Computed values

According to PBE+D3(BJ), PtSnS4 (P2/m) has a minimum first-shell distance around Pt of 2.405 Å and a maximum distance from Pt to its first-shell neighbors of 2.406 Å.

According to GGA-PBE, PdPtF8 (C2) has a minimum first-shell distance around Pt of 1.891 Å and a maximum distance from Pt to its first-shell neighbors of 2.041 Å.

According to r²SCAN, Ni3PtSi4 (Pm) has a minimum first-shell distance around Pt of 2.369 Å and a maximum distance from Pt to its first-shell neighbors of 2.782 Å.

According to GGA-PBE, Pd2PtCo3O6 (C2/m) has a minimum first-shell distance around Pt of 2.003 Å and a maximum distance from Pt to its first-shell neighbors of 2.003 Å.

At the GGA-PBEsol level, PtPd2Cd (C2/m) shows a minimum first-shell distance around Pt of 2.759 Å and a maximum distance from Pt to its first-shell neighbors of 2.834 Å.

According to GGA-PBE, NiPt2TiSi4 (Pm) has a minimum first-shell distance around Pt of 2.426 Å and a maximum distance from Pt to its first-shell neighbors of 2.970 Å.

At the r²SCAN level, Cu5Pt (C2/m) shows a minimum first-shell distance around Pt of 2.599 Å and a maximum distance from Pt to its first-shell neighbors of 2.692 Å.

According to GGA-PBE, Pt2Ni2GeSi3 (Pm) has a minimum first-shell distance around Pt of 2.377 Å and a maximum distance from Pt to its first-shell neighbors of 2.919 Å.